Simulation summary

| Compound | Symmetry | Method | Absorption cross section per unit volume of a small sphere in water from 400 to 700 nm [μm²/μm³] | Absorption cross section per unit volume of a small sphere in water from 700 to 1350 nm [μm²/μm³] |
|---|---|---|---|---|
| rhombohedral HfCu4Be | R3m | DFT-r2SCAN | 14 | 2.0 |
| K4Y3ThS8 | R-3m | r²SCAN+rVV10 | 0.67 | 2.9 |